Calculated properties

Task: estimate the rev-vdW-DF2 result for N2H4 on NH-precovered Ir(211) (9.1 NH/nm²) (lateral cell area: 1.09 nm²) (remark: this method missed its lab check on clean surfaces).
Answer: Ead (negative = bound) -1.24 eV and adsorption energy penalty vs. the clean surface (positive = weaker binding) 0.84 eV

Q: What does RPBE-D3//r2SCAN+rVV10 give for CO on clean amorphous HfO2 (non-dissociative adsorption, θ = 0.84 nm⁻²) (remark: not checked against measurements; one small patch, and a learned potential made the glass)?
A: The energy of adsorption, negative when adsorption is favorable is -0.59 eV.

Task: estimate the r2SCAN+rVV10 result for SiMe3Cl adsorbed on α-cristobalite SiO2(101) with 4.9 Cl per nm² (non-dissociative adsorption, θ = 0.61 nm⁻²) (remark: not checked against measurements).
Answer: energy of adsorption, negative when adsorption is favorable -0.33 eV

Q: What does optB88-vdW//rev-vdW-DF2 give for CH3 adsorbate on tetragonal WSi2(112) (Si termination) precovered with CH at 4.8 nm⁻² (lateral cell area: 1.24 nm²) (remark: the same calculation in rev-vdW-DF2 missed its lab check on clean surfaces; the surface itself rearranges)?
A: The Ead (negative = bound) is -2.96 eV and the adsorption energy penalty vs. the clean surface (positive = weaker binding) is -0.09 eV.

Task: estimate the rev-vdW-DF2 result for Rh(acac)(cod) adsorbed on Rh(211) (acac: acetylacetonate, cod: 1,5-cyclooctadiene) (remark: this method missed its lab check).
Answer: Ead (negative = bound) -3.51 eV

Task: estimate the r2SCAN+rVV10//rev-vdW-DF2 result for SiH4 adsorbate on Co/Si-terminated CoSi(100) with a preadsorbed iPr-amd density of 1.3 nm⁻² (1.56 nm² cell, iPr-amd: N,N'-diisopropylacetamidinate) (remark: the same calculation in rev-vdW-DF2 missed its lab check on clean surfaces; it may split as it lands; the slab's lower magnetic state isn't used).
Answer: Ead (negative = bound) -1.34 eV

Q: What does ωB97M-V//r2SCAN+rVV10 give for MgCp2 adsorbed on bare wurtzite ZnO(10-10) (non-dissociative adsorption, θ = 0.75 nm⁻²) (remark: not checked against measurements; partly dissociated, with a bond stretched by over 18%)?
A: The energy of adsorption, negative when adsorption is favorable is -3.26 eV.

Task: estimate the HSE06-D3//r2SCAN+rVV10 result for pyridine adsorbed on bare anatase TiO2(001) (non-dissociative adsorption, θ = 0.78 nm⁻²) (remark: the real surface's reconstruction is left out; the surface is metastable, as it has a lower form; a bond of the surface opens).
Answer: energy of adsorption, negative when adsorption is favorable -1.74 eV

Q: What does RPBE//rev-vdW-DF2 give for Al(CH3)3* on Mo(321) at an acac precoverage of 1.8 nm⁻² (1.67 nm² cell, acac: acetylacetonate) (remark: the same calculation in rev-vdW-DF2 missed its lab check on clean surfaces; an adsorbed state may be short-lived; it may split as it lands; the layer has a lower arrangement that the search missed)?
A: The Ead (negative = bound) is -0.67 eV.

Task: estimate the RPBE//rev-vdW-DF2 result for Nb(CH3)3Cl2 adsorbed on Si-terminated NbSi2(10-12) precovered with 9.8 H per nm² (1.53 nm² cell) (remark: the same calculation in rev-vdW-DF2 missed its lab check on clean surfaces; the layer rearranges into a higher form than its reference, and a lower one may exist).
Answer: Ead (negative = bound) 1.20 eV and adsorption energy penalty vs. the clean surface (positive = weaker binding) 0.78 eV

Task: estimate the r2SCAN+rVV10//rev-vdW-DF2 result for O2* on Ru(10-15) at an acac precoverage of 1.8 nm⁻² (1.69 nm² cell, acac: acetylacetonate) (remark: the same calculation in rev-vdW-DF2 missed its lab check on clean surfaces; an adsorbed state may be short-lived; only a state on top of the layer, and a chemisorbed one may have been missed; it may split as it lands).
Answer: Ead (negative = bound) -0.15 eV

Task: estimate the r2SCAN+rVV10 result for Hf(NMe2)4 adsorbed on AlN(10-10), with one OH on each top Al and one H on each top N (coverage 1.08 per nm², intact) (remark: not checked against measurements; the surface is metastable, as it has a lower form; at best metastable, as a reacted form is lower in r2SCAN+rVV10).
Answer: energy of adsorption, negative when adsorption is favorable -1.39 eV

Q: What does HSE06-D3//r2SCAN+rVV10 give for ZnEt2 adsorbed on bare NiO(100) (coverage 0.73 per nm², intact) (remark: not checked against measurements; no Hubbard U)?
A: The energy of adsorption, negative when adsorption is favorable is -1.22 eV.

Task: estimate the optB88-vdW//rev-vdW-DF2 result for Ti(CH3)2Cp2 adsorbed on Si-terminated C54-TiSi2(111) precovered with 5.5 I per nm² (lateral cell area: 1.82 nm²) (remark: the same calculation in rev-vdW-DF2 missed its lab check on clean surfaces; the surface itself rearranges).
Answer: Ead (negative = bound) -0.77 eV and adsorption energy penalty vs. the clean surface (positive = weaker binding) 0.03 eV

Q: What does RPBE//rev-vdW-DF2 give for ScCl3 adsorbed on Al/Sc-terminated Al3Sc(111) precovered with 3.4 CH3CH(CH2)CH3 per nm² (1.16 nm² cell) (remark: the same calculation in rev-vdW-DF2 missed its lab check on clean surfaces; the layer rearranges into a higher form than its reference, and a lower one may exist)?
A: The Ead (negative = bound) is 0.96 eV and the adsorption energy penalty vs. the clean surface (positive = weaker binding) is 2.77 eV.

Task: estimate the rev-vdW-DF2 result for H2O adsorbed on the ZrAl3(110) surface, D0₂₃ structure, Al-terminated (remark: this method missed its lab check).
Answer: Ead (negative = bound) -0.59 eV

Q: What does rev-vdW-DF2 give for Cu(P(CH3)3)(acac) adsorbed on Al-terminated θ-CuAl2(001) precovered with 21.9 Cu per nm² (1.83 nm² cell, acac: acetylacetonate) (remark: this method missed its lab check on clean surfaces; the surface itself rearranges; a bond is so stretched that an adsorbate may be little more than its pieces; the layer rearranges into a lower form than its reference; an adsorbed state may be short-lived; it may split as it lands; the layer is metastable)?
A: The Ead (negative = bound) is -2.82 eV.

Task: estimate the rev-vdW-DF2//r2SCAN+rVV10 result for acetylacetone (enol) adsorbed on bare Si(111), with adatoms and rest atoms (2×2) (non-dissociative adsorption, θ = 0.65 nm⁻²) (remark: the same calculation in r2SCAN+rVV10 missed its lab check; at best metastable, as a reacted form is lower in r2SCAN+rVV10).
Answer: energy of adsorption, negative when adsorption is favorable -1.75 eV

Q: What does r2SCAN+rVV10//rev-vdW-DF2 give for SiH2I2 on F-precovered (12.3 F/nm²) Ru/Si-terminated CsCl-type RuSi(110) (lateral cell area: 0.97 nm²) (remark: the same calculation in rev-vdW-DF2 missed its lab check on clean surfaces; the surface itself rearranges; the layer rearranges into a lower form than its reference; an adsorbed state may be short-lived; it may split as it lands; the layer has a lower arrangement that the search missed; may include a further rebuilding of the surface)?
A: The Ead (negative = bound) is -0.75 eV.

Q: What does rev-vdW-DF2 give for AlCl3 adsorbed on Al/Ni-terminated NiAl(110) precovered with 1.2 iPr-dad per nm² (1.64 nm² cell, iPr-dad: 1,4-diisopropyl-1,4-diazabutadiene) (remark: this method missed its lab check on clean surfaces)?
A: The Ead (negative = bound) is -2.08 eV.

Task: estimate the rev-vdW-DF2 result for the SiHCl3 adsorbate on the Si termination of TaSi2(10-12) with an existing N(CH3)2 adlayer (3.9 N(CH3)2 nm⁻²) (lateral cell area: 1.53 nm²) (remark: this method missed its lab check on clean surfaces).
Answer: Ead (negative = bound) -0.34 eV

Q: What does HSE06-D3//r2SCAN+rVV10 give for ZrCl4 adsorbed on H-terminated Ge(110), with one H on each top Ge atom (non-dissociative adsorption, θ = 0.74 nm⁻²) (remark: not checked against measurements)?
A: The energy of adsorption, negative when adsorption is favorable is -0.58 eV.

Q: What does RPBE-D3//r2SCAN+rVV10 give for CO on monoclinic ZrO2(001) after fluorination to 7.5 bridging F per square nanometre (non-dissociative adsorption, θ = 0.93 nm⁻²) (remark: not checked against measurements)?
A: The energy of adsorption, negative when adsorption is favorable is -0.37 eV.

Q: What does RPBE//rev-vdW-DF2 give for CH4* on Al3Ta(110) (Al-terminated) with 17.9 Ta per nm² pre-adsorbed (lateral cell area: 1.4 nm²) (remark: the same calculation in rev-vdW-DF2 missed its lab check on clean surfaces)?
A: The Ead (negative = bound) is 0.03 eV.